Calculated properties

When tellurium substituting for copper in cubic Cu3AsS4 (space group P-43m) (1 in 12) is calculated with r²SCAN, the substitution energy is 2.82 eV. We ran HSE06 on Al substituting for Mg (next to 6 Mg and 8 Zn) in Mg5PtZn4 (space group P4/mmm) (1 in 20) and found that its substitution energy is 0.25 eV. We ran PET-OMat-S (machine-learned potential) on niobium substituting for molybdenum (6-fold site) in monoclinic ordered W0.5Mo4.5Ge3 (space group C2) (1 in 18) and found that its substitution energy is -0.29 eV. When niobium substituting for vanadium in zircon-type scandium orthovanadate (space group I41/amd) (1 in 6) is calculated with PET-MAD-S 1.6 (machine-learned potential), the substitution energy is -0.22 eV. We ran HSE06 on arsenic substituting for tellurium (site 1 of 3) in rhombohedral magnesium telluride (space group R3m) (1 in 21) and found that its substitution energy is 2.32 eV. When beryllium substituting for cobalt in C15 TiCo2 (space group Fd-3m) (1 in 16) is calculated with r2SCAN+rVV10 (remark: doubtful: it includes the strain energy of another functional's geometry), the substitution energy is -0.59 eV. We ran SevenNet-l3i5 (machine-learned potential) on Nb substituting for V in V2CrB6 (space group P6/mmm) (1 in 12) and found that its substitution energy is 0.54 eV. When bismuth substituting for titanium (site 1 of 4) in trigonal HfTi4NbN6 (space group P3m1) (1 in 16) is calculated with MACE-MPA-0 (machine-learned potential), the substitution energy is 8.89 eV. We ran PET-OMat-S (machine-learned potential) on Pd substituting for Ni in NiSi (space group Pmmn) (1 in 16) (remark: doubtful: it relaxed to a cell whose proportions differ from the given one's by over 8%) and found that its substitution energy is 0.25 eV. When phosphorus substituting for oxygen (site 4 of 5) in triclinic Na2H4NiSe2O10 (space group P-1) (1 in 20) is calculated with PBEsol, the substitution energy is 4.58 eV. We ran HSE06 on chlorine substituting for fluorine (3-fold site) in rhombohedral LiSr3Be3B3O9F4 (space group R3m) (1 in 8) (remark: doubtful: it includes the strain energy of another functional's geometry) and found that its substitution energy is 4.56 eV. When calcium substituting for lanthanum in orthorhombic BaLaCuSe3 (space group Pnma) (1 in 8) is calculated with HSE06 (remark: doubtful: it includes the strain energy of another functional's geometry), the substitution energy is 2.37 eV.